Computed values

Within HSE06-D3(BJ)//r2SCAN+rVV10, the reaction N-H* + Zr(NMe2)4 → N-Zr(NMe2)3* + HNMe2 (first ligand exchange) on Si(100)-(2×1), with one NH2 and one H on each dimer, and every NH2 on the same side of the row (1.18 nm² cell) (remark: its k-points omit Γ, so the gap may be too wide) is found to have a theoretical gap of the thin slab with its surface states (before the step) of 1.96 eV, a highest occupied level of the slab (before the step, relative to vacuum) of -4.82 eV, a lowest unoccupied level of the slab (before the step, relative to vacuum) of -2.85 eV, a theoretical gap of the thin slab with its surface states (at the transition state) of 1.98 eV, a theoretical gap of the thin slab with its surface states (after the step, with any gaseous product gone) of 1.97 eV and a highest occupied level of the slab (after the step, with any gaseous product gone, relative to vacuum) of -4.38 eV.
Within HSE06-D3(BJ)//r2SCAN+rVV10, the etch step (*N)2GeF2 + HCl(g) → (*N)GeClF2 + *NH (HCl breaking the Ge-N back bond; once the site has reacted with 1 HF; Ge in place of the reacting Si atom; the site also has a dative bond to *NH2) on (0001) surface of β-Si3N4 terminated by NH2 (6.0 nm⁻²) and NH (6.0 nm⁻²) (1.50 nm² cell) is found to have a theoretical gap of the thin slab with its surface states (before the step) of 4.49 eV, a highest occupied level of the slab (before the step, relative to vacuum) of -5.33 eV and a lowest unoccupied level of the slab (before the step, relative to vacuum) of -0.84 eV.
The etch step (*Ge)3GeH + HF(g) + HF(g) → (*Ge)3GeF + HF(g) + H2(g) (HF replacing H, with a second HF as the proton's relay) on Ge(111) with a single hydrogen atom chemisorbed on each first-layer germanium atom (1.25 nm² cell) was studied in HSE06-D3(BJ)//r2SCAN+rVV10 (remark: its k-points omit Γ, so the gap may be too wide), where its theoretical gap of the thin slab with its surface states (before the step) equals 1.82 eV, its highest occupied level of the slab (before the step, relative to vacuum) equals -4.88 eV, its lowest unoccupied level of the slab (before the step, relative to vacuum) equals -3.06 eV, its theoretical gap of the thin slab with its surface states (at the transition state) equals 1.69 eV, its theoretical gap of the thin slab with its surface states (after the step, with any gaseous product gone) equals 1.81 eV and its highest occupied level of the slab (after the step, with any gaseous product gone, relative to vacuum) equals -5.17 eV.
The etch step (*CH2)SiF2(CH3) + HF(g) + NH3(g) → *CH3 + NH3(g) + SiF3(CH3)(g) (HF breaking the last Si-C back bond, with NH3 as the proton's relay) on α-cristobalite SiO2(101) with 4.9 single silanols per nm² (1.63 nm² cell) was studied in r2SCAN+rVV10 (remark: the saddle covers only a later part of the step), where its theoretical gap of the thin slab with its surface states (at the transition state) equals 4.78 eV.
The etch step (*Ge)2(*SiH)GeH + NF2(g) → (*Ge)2(*SiH)Ge• + NHF2(g) (NF2• taking H) on (2×1)-reconstructed Si0.5Ge0.5(100) surface with each dimer atom terminated by one hydrogen atom (1.22 nm² cell) was studied in HSE06-D3(BJ)//r2SCAN+rVV10 (remark: its k-points omit Γ, so the gap may be too wide; one random arrangement of the alloy), where its theoretical gap of the thin slab with its surface states (before the step) equals 2.07 eV, its highest occupied level of the slab (before the step, relative to vacuum) equals -5.27 eV, its lowest unoccupied level of the slab (before the step, relative to vacuum) equals -3.20 eV, its theoretical gap of the thin slab with its surface states (at the transition state) equals 1.24 eV, its theoretical gap of the thin slab with its surface states (after the step, with any gaseous product gone) equals 1.23 eV and its highest occupied level of the slab (after the step, with any gaseous product gone, relative to vacuum) equals -5.14 eV.
The etch step (*C)3SiH + F(g) → (*C)3Si• + HF(g) (F• taking H) on (0001)-oriented 4H-SiC in which every outermost silicon atom carries one hydrogen atom (0.98 nm² cell) was studied in HSE06-D3(BJ)//r2SCAN+rVV10 (remark: on the hexagonally stacked one of this polytype's two terraces), where its theoretical gap of the thin slab with its surface states (before the step) equals 3.44 eV, its highest occupied level of the slab (before the step, relative to vacuum) equals -6.51 eV, its lowest unoccupied level of the slab (before the step, relative to vacuum) equals -3.07 eV, its theoretical gap of the thin slab with its surface states (after the step, with any gaseous product gone) equals 2.21 eV, its highest occupied level of the slab (after the step, with any gaseous product gone, relative to vacuum) equals -5.63 eV and its lowest unoccupied level of the slab (after the step, with any gaseous product gone, relative to vacuum) equals -3.43 eV.
A neutral Sb atom on Si's site in H-covered Si(110) (1.25 nm² cell) was studied in HSE06-D3(BJ)//r2SCAN+rVV10 (remark: its electronic state is in doubt; its k-points omit Γ, so the gap may be too wide), where its theoretical gap of the thin slab with its surface states (with Sb in the top atomic layer) equals 0.12 eV, its highest occupied level of the slab (with Sb in the top atomic layer, relative to vacuum) equals -3.05 eV, its lowest unoccupied level of the slab (with Sb in the top atomic layer, relative to vacuum) equals -2.94 eV, its theoretical gap of the thin slab with its surface states (with Sb in the second atomic layer) equals 0.12 eV, its highest occupied level of the slab (with Sb in the second atomic layer, relative to vacuum) equals -3.22 eV and its lowest unoccupied level of the slab (with Sb in the second atomic layer, relative to vacuum) equals -3.10 eV.
Within HSE06-D3(BJ)//r2SCAN+rVV10, the etch step (*NH)2(*O)Si(OH) + HF(g) + HF(g) → (*NH)2(*O)SiF + HF(g) + H2O(g) (HF replacing OH, with a second HF as the proton's relay) on amorphous Si2N2O with surface concentrations [NH2] = 1.7 nm⁻², [OH] = 3.4 nm⁻² and [NH] = 3.4 nm⁻² (at the Si that starts bonded to O at 1.62, O at 1.66, N at 1.70 and N at 1.73 Å, whose 1.62 Å bond breaks, 1.18 nm² cell) (remark: its edge-sharing tetrahedra may be unusually reactive; one patch of a glass that a learned potential made; one site of one small amorphous model; the surface is metastable, as it has a lower form) is found to have a theoretical gap of the thin slab with its surface states (after the step, with any gaseous product gone) of 5.19 eV, a highest occupied level of the slab (after the step, with any gaseous product gone, relative to vacuum) of -6.20 eV and a lowest unoccupied level of the slab (after the step, with any gaseous product gone, relative to vacuum) of -1.01 eV.
Within HSE06-D3(BJ)//r2SCAN+rVV10, a neutral P atom on N's site in bare AlN(11-20) (1.07 nm² cell) (remark: its k-points omit Γ, so the gap may be too wide) is found to have a theoretical gap of the thin slab with its surface states (with P in the top atomic layer) of 4.51 eV, a highest occupied level of the slab (with P in the top atomic layer, relative to vacuum) of -6.54 eV, a lowest unoccupied level of the slab (with P in the top atomic layer, relative to vacuum) of -2.02 eV, a theoretical gap of the thin slab with its surface states (with P in the second atomic layer) of 4.00 eV, a highest occupied level of the slab (with P in the second atomic layer, relative to vacuum) of -5.89 eV and a lowest unoccupied level of the slab (with P in the second atomic layer, relative to vacuum) of -1.88 eV.
The etch step *NH2 + *NH → *N + NH3(g) (NH3 forming from NH2 and a neighbouring NH; once the site has reacted with 3 HCl) on bare GaN(10-10) slab (0.99 nm² cell) was studied in HSE06-D3(BJ)//r2SCAN+rVV10, where its theoretical gap of the thin slab with its surface states (at the transition state) equals 2.87 eV, its theoretical gap of the thin slab with its surface states (after the step, with any gaseous product gone) equals 2.65 eV, its highest occupied level of the slab (after the step, with any gaseous product gone, relative to vacuum) equals -7.85 eV and its lowest unoccupied level of the slab (after the step, with any gaseous product gone, relative to vacuum) equals -5.20 eV.